DFT results

crystal & symmetry & case & theory & remark & result \\
\hline
Mo$_2$C & Pbcn & interstitial Fe (Fe$_{i}$) & r2SCAN & not checked against measurements & E$_{sol}$(Fe) vs. bulk Fe 4.00 eV \\
ZrC & Fm-3m & B bound to the C vacancy, B coordinated by 6 Zr, vacancy formation energy included, B from B$_2$H$_6$ releasing H$_2$, removed C referenced to elemental C & PBEsol on rescaled r2SCAN geometries & not checked against measurements & heat of solution without zero-point correction 1.11 eV; solution energy with zero-point vibrational energy (ZPVE) evaluated at the r2SCAN level 0.78 eV \\
Ni$_2$Si & Pnma & substitutional Li on the Si site (Li$_{Si}$) & RPBE on r2SCAN geometries & not checked against measurements & defect formation energy of dissolved Li, chemical potentials fixed by bulk Li and bulk Si 0.80 eV \\
Ti$_2$AlN & P6$_3$/mmc & interstitial Na (Na$_{i}$) & r2SCAN & not checked against measurements & E$_{sol}$(Na) vs. bulk Na 4.85 eV \\
IrAl & Pm-3m & I trapped at a vacancy of Al, I next to 8 Ir and 6 Al, including the vacancy's formation, I taken from I2 gas, removed Al referred to the pure element & RPBE on rescaled r2SCAN geometries & not checked against measurements; the real crystal is probably full of vacancies, unlike this ideal one & heat of solution without zero-point correction 7.72 eV; solution energy with zero-point vibrational energy (ZPVE) evaluated at the r2SCAN level 7.74 eV \\
HfN & Fm-3m & substitutional vanadium on the Hf site & PBEsol on r2SCAN geometries & not checked against measurements & defect formation energy of dissolved V, chemical potentials fixed by bulk V and bulk Hf 1.78 eV \\
amorphous Ta$_{50}$N$_{32}$O$_{18}$ with one added Nb atom & - & largest-void insertion with ionic relaxation, mean of the per-site values & RPBE on r2SCAN geometries & not checked against measurements; a learned potential made the glass; the glass settled further at some sites & solution energy with bulk niobium as the reference state 0.77 eV \\
Ta$_2$N & P-31m & substitutional Bi on the N site (Bi$_{N}$), most favorable crystallographically distinct site & r2SCAN & not checked against measurements & defect formation energy of dissolved Bi, chemical potentials set by bulk Bi and N$_2$ 12.25 eV \\
IrO$_2$ & P4$_2$/mnm & substitutional Pt on the O site (Pt$_{O}$), Δμ$_i$ ≤ 0 and vacancy E$_f$ ≥ 0 as the only bounds on the rich limits, no limits from other compounds & PBEsol on r2SCAN geometries & not checked against measurements & solution energy of Pt under Ir-rich conditions, relative to bulk Pt 5.54 eV; solution energy of Pt under O-rich conditions, relative to bulk Pt 6.87 eV \\
Ru$_2$Al$_3$ & I4/mmm & substitutional Pd on the Ru site (Pd$_{Ru}$), Δμ$_i$ ≤ 0 and vacancy E$_f$ ≥ 0 as the only bounds on the rich limits, no limits from other compounds & RPBE on r2SCAN geometries & not checked against measurements & solution energy of Pd under Ru-rich conditions, relative to bulk Pd -0.34 eV; solution energy of Pd under Al-rich conditions, relative to bulk Pd -2.02 eV \\
amorphous La$_2$O$_3$ with one added Sb atom & - & net charge +3, Fermi energy at midgap, cell average over ground-state sites & r2SCAN+rVV10 on r2SCAN geometries & not checked against measurements; a learned potential made the glass; the glass settled further in some cells & solution energy with bulk antimony as the reference state -0.86 eV; solution energy (atomic Sb reference) -3.65 eV \\
amorphous GeS$_2$ with one added Mo atom & - & charge state 0, averaged over the lowest-energy site in each cell & HSE06 on r2SCAN geometries & not checked against measurements; a learned potential made the glass; the guest binds to a flaw of the glass in some cells & solution energy (atomic Mo reference) -5.58 eV \\
Zr & P6$_3$/mmc & bound vacancy–carbon pair, C with 6 neighboring Zr, incl. vacancy formation, μ_C from diamond & r2SCAN+rVV10 on rescaled r2SCAN geometries & not checked against measurements; a site further from the vacancy may bind it more & heat of solution without zero-point correction 0.50 eV \\
PtAl$_2$ & Fm-3m & substitutional Au on the Pt site (Au$_{Pt}$), Δμ$_i$ ≤ 0 and vacancy E$_f$ ≥ 0 as the only bounds on the rich limits, no limits from other compounds & PBEsol on r2SCAN geometries & not checked against measurements & solution energy of Au under Pt-rich conditions, relative to bulk Au 1.17 eV; solution energy of Au under Al-rich conditions, relative to bulk Au -1.43 eV \\
Hf & P6$_3$/mmc & substitutional Ir dopant (Ir$_{Hf}$) & optB86b-vdW on r2SCAN geometries & not checked against measurements & E$_{sol}$(Ir) vs. bulk Ir -0.72 eV \\
amorphous WSi$_2$ with one added Zn atom & - & largest-void insertion with ionic relaxation, mean of the per-site values & r2SCAN & not checked against measurements; a learned potential made the glass; the glass settled further at some sites & solution energy with bulk zinc as the reference state 0.23 eV \\
TaSi$_2$ & P6$_2$22 & substitutional Re on the Si site (Re$_{Si}$), Δμ$_i$ ≤ 0 and vacancy E$_f$ ≥ 0 as the only bounds on the rich limits, no limits from other compounds & RPBE on r2SCAN geometries & not checked against measurements & solution energy of Re under Ta-rich conditions, relative to bulk Re 1.49 eV; solution energy of Re under Si-rich conditions, relative to bulk Re 2.16 eV \\
MoN & Pnma & interstitial Fe & PBEsol on r2SCAN geometries & not checked against measurements; the perfect host can distort, which makes this less sure & E$_{sol}$(Fe) vs. bulk Fe 3.08 eV \\
amorphous SrTiO$_3$ with one added Rh atom & - & net charge +1, Fermi energy at midgap, cell average over ground-state sites & r2SCAN & not checked against measurements; a learned potential made the glass & solution energy with bulk rhodium as the reference state 1.31 eV; solution energy (atomic Rh reference) -4.10 eV \\
RuSi & Pm-3m & Be on Ru's site & optB86b-vdW on r2SCAN geometries & not checked against measurements & defect formation energy of dissolved Be, chemical potentials fixed by bulk Be and bulk Ru 2.77 eV \\
ZrSiO$_4$ glass & - & one Kr atom, most favorable site in one cell, center to nearest glass atom 2.41 Å before insertion, shortest contact after insertion 2.69 Å for Kr–O & r2SCAN+rVV10 & not checked against measurements; a learned potential made the glass & insertion energy (from the gas phase, negative when bound) 0.84 eV; zero-point energy correction to the solution energy 0.02 eV \\
WN & Pm-3m & substitutional Cd on the W site (Cd$_{W}$), Δμ$_i$ ≤ 0 and vacancy E$_f$ ≥ 0 as the only bounds on the rich limits, no limits from other compounds & PBEsol on r2SCAN geometries & not checked against measurements & solution energy of Cd under W-rich conditions, relative to bulk Cd 4.35 eV; solution energy of Cd under N-rich conditions, relative to bulk Cd 3.26 eV \\
Ta$_5$N$_6$ & P6$_3$/mcm & O bound to the N vacancy, O with 5 Ta and 1 N neighbors, incl. vacancy formation, μ_O from H$_2$O with H$_2$ released, μ_N from pure N & r2SCAN+rVV10 on rescaled r2SCAN geometries & not checked against measurements; the real crystal is probably full of vacancies, unlike this ideal one & heat of solution without zero-point correction 1.26 eV; solution energy with zero-point vibrational energy (ZPVE) evaluated at the r2SCAN level 1.03 eV \\
amorphous MgAl$_2$O$_4$ with one added Ni atom & - & net charge -1, Fermi energy at midgap, cell average over ground-state sites & DD-PBE0 on r2SCAN geometries & not checked against measurements; a learned potential made the glass & solution energy (atomic Ni reference) 1.33 eV \\
VSi$_2$ & P6$_2$22 & interstitial S (S$_{i}$), energetically preferred site, S with 4 Si and 4 V neighbors, referenced to S$_2$ gas & r2SCAN & not checked against measurements & heat of solution without zero-point correction 4.76 eV; ZPE-corrected solution energy 4.80 eV \\
amorphous Zr$_{41}$Si$_{11}$N$_{48}$ with one added Ta atom & - & largest-void insertion with ionic relaxation, mean of the per-site values & PBEsol on r2SCAN geometries & not checked against measurements; a learned potential made the glass; the glass settled further at some sites & solution energy with bulk tantalum as the reference state -0.01 eV \\
interstitial Nb atom in amorphous hydrogenated silicon nitride, a-SiN:H, containing 20 at.% H & - & net charge +4, Fermi energy at midgap, cell average over ground-state sites & HSE06 on r2SCAN geometries & not checked against measurements; the glass is a bond-switching model; the guest binds to a flaw of the glass in some cells & solution energy (atomic Nb reference) -0.41 eV \\
TiTaN$_2$ & I4$_1$/amd & substitutional Na on the Ta site (Na$_{Ta}$), atomically ordered alloy & RPBE on r2SCAN geometries & not checked against measurements & defect formation energy of dissolved Na, chemical potentials fixed by bulk Na and bulk Ta 0.51 eV \\
amorphous Ta3N5 & - & one He atom, at one cell's lowest site, centred 2.82 Å from the nearest atom of the undisturbed glass, closest contact He to N 2.84 Å & r2SCAN+rVV10 & not checked against measurements; a learned potential made the glass & insertion energy (from the gas phase, negative when bound) -0.01 eV; zero-point energy correction to the solution energy 0.03 eV \\
Ti$_2$N & P4$_2$/mnm & substitutional Cr on the Ti site (Cr$_{Ti}$), Δμ$_i$ ≤ 0 and vacancy E$_f$ ≥ 0 as the only bounds on the rich limits, no limits from other compounds & r2SCAN & not checked against measurements & solution energy of Cr under Ti-rich conditions, relative to bulk Cr 1.73 eV; solution energy of Cr under N-rich conditions, relative to bulk Cr -0.48 eV \\
NbC & Fm-3m & substitutional Ti on the Nb site (Ti$_{Nb}$) & PBEsol on r2SCAN geometries & not checked against measurements; the ideal crystal is unstable in this method & defect formation energy of dissolved Ti, chemical potentials fixed by bulk Ti and bulk Nb -0.81 eV \\
Re & P63/mmc & Sn on Re's site & RPBE on r2SCAN geometries & not checked against measurements & E$_{sol}$(Sn) vs. bulk Sn 1.41 eV \\